DFT results

Formula	Case	Theory	Remark	Result
pristine β-Si3N4(0001)	Ta atom (bonded to 5 N, and to N of the surface) of intact adsorbed Ta(NMe2)5, coverage 0.67 per nm²	HSE06 ΔSCF on r2SCAN+rVV10 geometries	not checked against measurements; the surface is metastable, as it has a lower form; at best metastable, as a reacted form is lower; less sure, as electrons probably drifted into a level that the hole pulls down; less sure for a transition metal in a compound	Ta 4f7/2 XPS shift relative to Ta bonded to 5 N in pentakis(dimethylamido)tantalum vapor 2.09 eV
bare cubic TaN(100), distorted	surface Ta atom (bonded to 5 N, and to Si of the adsorbate; 0.6 Å below the adsorbate-free surface's top heavy atom) beside intact adsorbed SiCl4, coverage 0.65 per nm²	PBEsol ΔSCF on r2SCAN+rVV10 geometries	its lab check passed, but had no case like this; the thin slab distorts; the surface is metastable, as it has a lower form; partly dissociated, with a bond stretched by over 18%; the slab is probably too thin, so it may be 0.4 eV off; at best metastable, as a reacted form is lower	XPS chemical shift of Ta 4f7/2 from the substrate component -0.20 eV
hydroxylated (001) surface of anatase TiO2 with 4.7 terminal OH groups per nm²	Ta atom (in C10H31N5Ta; bonded to 5 N, and to O of the surface) of reacted Ta(NMe2)5 (turned into C10H31N5Ta (with H from the slab, on O)), coverage 0.78 per nm²	HSE06 ΔSCF on r2SCAN+rVV10 geometries	not checked against measurements; the real surface's full reconstruction is left out; other products may be lower; less sure for a transition metal in a compound	Ta 4f7/2 XPS shift relative to Ta bonded to 5 N in pentakis(dimethylamido)tantalum vapor 0.49 eV